Formula & Space group & Case & Functional & Remark & Result & measured \\
\hline
Al$_2$Cu$_3$Ni$_3$ & P3m1, #156 & Pd dopant on a Ni site (Pd$_{\mathrm{Ni}}$) (next to 12 Ni), 8.33% Pd substitution & r2SCAN & - & DOS within ~0.4 eV of E$_F$ 0.638 states/eV per atom; spin polarization ratio near the Fermi energy -45.75 %; total magnetic moment per cell 5.717 Bohr magnetons; largest local spin magnetic moment μ$_{spin}$ 0.803 Bohr magnetons & - \\
Al$_3$Co$_2$Mn & P4/mmm, #123 & - & HSE06 & - & DOS within ~0.4 eV of E$_F$ 0.224 states/eV per atom; spin polarization ratio near the Fermi energy -16.00 %; largest local spin magnetic moment μ$_{spin}$ 3.222 Bohr magnetons & - \\
LaPt4Zn & Cmmm & Hg substituting for Zn, 1 in 6 & optB88-vdW & - & DOS within ~0.4 eV of E$_F$ 0.432 states/eV per atom & - \\
Al$_4$CaIrSi$_2$ & P4/mmm, #123 & - & rMS-RPBEl & - & DOS within ~0.4 eV of E$_F$ 0.205 states/eV per atom & - \\
PSnTe$_2$Y$_4$ & P2/m, #10 & neutral P vacancy (V$_{\mathrm{P}}$), cell size N$_{atoms}$ = 32 & HSE06 & - & DOS within ~0.4 eV of E$_F$ 0.291 states/eV per atom & - \\
Ge$_3$MoPd$_2$ & Pmc2$_1$, #26 & neutral Mo on the Ge site (Mo$_{\mathrm{Ge}}$) (next to 2 Ge, 1 Mo and 5 Pd), cell size N$_{atoms}$ = 24 & r2SCAN & - & DOS within ~0.4 eV of E$_F$ 0.353 states/eV per atom & - \\
BaO$_6$Ta$_4$ & P4/mmm, #123 & Zr dopant on a Ba site (Zr$_{\mathrm{Ba}}$), 1-in-4 replacement & r2SCAN & doubtful: a missing or small moment may come from starting with too little spin, or none & DOS within ~0.4 eV of E$_F$ 0.253 states/eV per atom & - \\
Ir$_2$TaZr & P4/mmm, #123 & Au dopant on an Ir site (Au$_{\mathrm{Ir}}$), 1-in-16 replacement & vdW-DF2 & - & DOS within ~0.4 eV of E$_F$ 0.774 states/eV per atom & - \\
AgIr$_3$Sc$_4$ & P4/mmm, #123 & - & OFR2 & doubtful & DOS within ~0.4 eV of E$_F$ 0.453 states/eV per atom & - \\
Ba$_3$CuIn & C2/m, #12 & - & HSE06 & - & DOS within ~0.4 eV of E$_F$ 0.837 states/eV per atom & - \\
Co3Pd2 & P-6m2 & Fe substituting for Co (site 1 of 4), 16.7% Fe & HSE06 & - & DOS within ~0.4 eV of E$_F$ 0.376 states/eV per atom; spin polarization ratio near the Fermi energy -41.25 %; total magnetic moment per cell 14.26 Bohr magnetons; largest local spin magnetic moment μ$_{spin}$ 3.199 Bohr magnetons & - \\
LaPt$_3$Sn & P4mm, #99 & neutral Pt vacancy (V$_{\mathrm{Pt}}$) (10-fold site), cell size N$_{atoms}$ = 30 & r2SCAN+SOC & - & DOS within ~0.4 eV of E$_F$ 0.433 states/eV per atom & - \\
Al$_2$NP & P$\bar{4}$m2, #115 & neutral Cu interstitial (Cu$_{\mathrm{i}}$), cell size N$_{atoms}$ = 32 & HISS & - & DOS within ~0.4 eV of E$_F$ 0.063 states/eV per atom & - \\
Sb$_8$Se$_3$ & C2/m, #12 & - & MS-PBEl & - & DOS within ~0.4 eV of E$_F$ 0.172 states/eV per atom & - \\
Ca$_2$P$_3$Pt$_7$Zn & I$\bar{4}$m2, #119 & Au dopant on a Pt site (Au$_{\mathrm{Pt}}$) (site 1 of 4), 1-in-14 replacement & HSE06 & - & DOS within ~0.4 eV of E$_F$ 0.245 states/eV per atom & - \\
Cu$_5$Pt$_7$ & Pmm2, #25 & Co dopant on a Pt site (Co$_{\mathrm{Pt}}$) (site 5 of 5), 14.3% Co substitution & optB88-vdW & - & DOS within ~0.4 eV of E$_F$ 0.809 states/eV per atom; spin polarization ratio near the Fermi energy -26.45 %; total magnetic moment per cell 2.249 Bohr magnetons; largest local spin magnetic moment μ$_{spin}$ 1.785 Bohr magnetons & - \\
Ir$_3$Mo & P6$_3$/mmc, #194 & Sb dopant on a Mo site (Sb$_{\mathrm{Mo}}$), 1-in-6 replacement & r2SCAN & - & DOS within ~0.4 eV of E$_F$ 0.573 states/eV per atom & - \\
Ba$_2$Ge$_6$Sr & Immm, #71 & Ta dopant on a Sr site (Ta$_{\mathrm{Sr}}$), 1-in-4 replacement & r2SCAN+SOC & - & DOS within ~0.4 eV of E$_F$ 0.254 states/eV per atom & - \\
C$_3$Ga$_2$Hf$_5$ & C2/m, #12 & - & r2SCAN+SOC & - & DOS within ~0.4 eV of E$_F$ 0.251 states/eV per atom & - \\
WPt2Cu & Cmmm & - & HSE06 & - & DOS within ~0.4 eV of E$_F$ 0.347 states/eV per atom & - \\
Nb6MoCr & I4/mmm & - & r2SCAN & - & DOS within ~0.4 eV of E$_F$ 1.127 states/eV per atom & - \\
CaSe$_8$Y$_6$ & Fm$\bar{3}$m, #225 & neutral Se vacancy (V$_{\mathrm{Se}}$) (6-fold site), cell size N$_{atoms}$ = 60 & MS0 & doubtful & DOS within ~0.4 eV of E$_F$ 0.342 states/eV per atom & - \\
VPt3 & Pm-3m & - & PBEsol & - & DOS within ~0.4 eV of E$_F$ 1.012 states/eV per atom; spin polarization ratio near the Fermi energy 66.97 %; largest local spin magnetic moment μ$_{spin}$ 1.443 Bohr magnetons & VPt3 (phase not stated): ordered moment = 1 μB (for V, 1.7 K, atomically ordered) \\
In$_9$Mg$_2$Sr & P4/mmm, #123 & neutral C interstitial (C$_{\mathrm{i}}$), cell size N$_{atoms}$ = 24 & LAK & - & DOS within ~0.4 eV of E$_F$ 0.369 states/eV per atom & - \\